Calculated properties

- Na3Li12MgV15SiO48 [P1]: r²SCAN atomic volume 12.0 Å^3/atom
- TaCo2Zn [Fm-3m]: r²SCAN mass per unit volume 11.76 g/cm³, energy above the convex hull of competing phases -84 meV atom⁻¹, atomization energy per atom 4.94 eV atom⁻¹, density of states at the Fermi level 0.27 per eV per atom
- 2H-SiC: r²SCAN calculated smallest direct band-gap energy E_g,dir 4.47 eV [experiment: SiC (3C, F-43m): smallest direct gap = 6.0 eV (298 K)]
- Zn5Ga16Sn3As24 [P2]: r²SCAN atomic volume 23.3 Å^3/atom
- pyrochlore Y2Hf2O7 [Fd-3m]: HSE atomic volume 13.0 Å^3/atom
- CuUO2Cl4 [P-1]: r²SCAN incompressibility 17 GPa
- K2MgO2 [Ibam]: the study of doping limits (r2SCAN, against HSE06's band edges) lowest Fermi level attainable by p-type doping, referenced to the VBM -0.24 eV, n-type doping limit below the conduction band minimum 1.14 eV
- K3SbSe3 [P213]: r2SCAN+rVV10 mass per unit volume 3.45 g/cm³, energy above the convex hull of competing phases -94 meV atom⁻¹, atomization energy per atom 3.08 eV atom⁻¹
- KLiNi6Sb2O12 [C2/m]: r2SCAN+U atomic volume 12.2 Å^3/atom
- PtCu2Si3 [P63/mmc]: r²SCAN atomic volume 13.9 Å^3/atom
- Ag4ScSn3Te8 [R-3m]: r²SCAN mass per unit volume 6.96 g/cm³, energy above the convex hull of competing phases 28 meV atom⁻¹, atomization energy per atom 3.07 eV atom⁻¹, density of states at the Fermi level 0.22 per eV per atom
- hexagonal perovskite BaNiO3(10-10) surface, non-spin-polarized: r2SCAN+U valence band maximum below the vacuum level 4.19 eV
- SrSn3Sb4 [Pnma]: r2SCAN+rVV10 G-modulus 22 GPa, E 55 GPa
- La2FeIr3 [R-3m]: r²SCAN mean surface energy of the equilibrium morphology 1.51 J m⁻², relative area of the most exposed facet family in the Wulff construction 22 %, flatness of the Wulff polyhedron 1.01, elongation of the Wulff polyhedron 1, Wulff shape sphericity Ψ 0.97, formation energy E_f of 5 nm NPs -0.419 eV atom⁻¹
- TaMnAl [Cmcm]: r2SCAN, from the Fermi surface directionally averaged Drude plasma energy 1.83 eV
- CrHfNb10Te16 [Pm]: r²SCAN calculated E_gap 0.00 eV
- Na4Cu6Cd2As4S13 [I-42m]: HSE atomic volume 23.0 Å^3/atom
- Ba2CaO2I2 [I4/mmm]: HSE calculated smallest direct band-gap energy E_g,dir 4.59 eV
- Hf3TiSi4O16 [P-4m2]: HSE calculated SOC-corrected band gap 4.17 eV
- Cs4CaH4S [I4/m]: an estimate of Ce³⁺'s light (r2SCAN+U ΔSCF and a learned potential's force constants, scaled to measurement) estimated photon energy of 5d → 4f emission from trivalent cerium 1.65 eV
- Tm6Ni3Zn2 [I4/mmm]: r²SCAN (remark: 4f levels left out) calculated E_gap 0.00 eV
- MgBe3S4 [P63mc]: HSE magnetic moment per atom 0.00 μ_B/atom
- Cd14SnSe16 [Cm]: r2SCAN+rVV10 formation energy per atom -0.67 eV atom⁻¹
- RbNaAgSbSe4(301) surface [I-4]: r2SCAN+rVV10 (remark: perhaps lowered by a distortion) surface energy per unit area 0.34 J m⁻²